Computed values

Crystal & Symmetry & System & Functional & Remark & Principal ²⁵Mg hyperfine value (smallest in size) [MHz] & Principal ²⁵Mg hyperfine value (middle in size) [MHz] & Principal ²⁵Mg hyperfine value (largest in size) [MHz] \\
\hline
magnesium oxide (MgO) & - & Rh_Mg, charge 0, spin 1/2, about D4h symmetry, nucleus: Mg with 6 O at 2.09 to 2.13 Å, 2.98 Å from the atom with the most spin, mean of 8 alike & HSE06 & the isotropic part lacks core polarization & 0.18 & 0.58 & 0.63 \\
hexagonal boron nitride & - & B_N–Mg_B complex, at the measured lattice, charge +2, spin 1/2, about Cs symmetry, nucleus: Mg with 3 N at 2.15 to 2.18 Å and 1 B at 2.28 Å, part of the defect, 2.28 Å from the atom with the most spin & HSE06 & the isotropic part lacks core polarization & -23.9 & -24.7 & -26.0 \\
theta-alumina & - & Mg_Al–Si_Al complex, charge +1, spin 1/2, on the Al site with 4 O at a mean 1.77 Å and the Al site with 6 O at a mean 1.93 Å, about C1 symmetry, nucleus: Mg with 6 O at 1.98 to 2.12 Å, part of the defect, 2.12 Å from the atom with the most spin & HSE06 & HSE06, which gave the structure, may spread the hole too far; the isotropic part lacks core polarization & 1.12 & 1.85 & 1.86 \\
wurtzite GaN & P63mc & Mg on Ga's site next to Zn on Ga's site, charge -1, spin 1/2, about C1 symmetry, nucleus: Mg with 4 N at 2.01 to 2.10 Å, part of the defect, 2.1 Å from the atom with the most spin & HSE06 & the isotropic part lacks core polarization & 0.25 & 4.28 & 4.37 \\
zinc oxide (ZnO) & - & Cu_Zn–Mg_Zn complex, charge 0, spin 1/2, about C1 symmetry, nucleus: Mg with 4 O at 1.95 to 1.97 Å, part of the defect, 3.24 Å from the atom with the most spin & HSE06 & the isotropic part lacks core polarization & -0.03 & 0.35 & 0.37 \\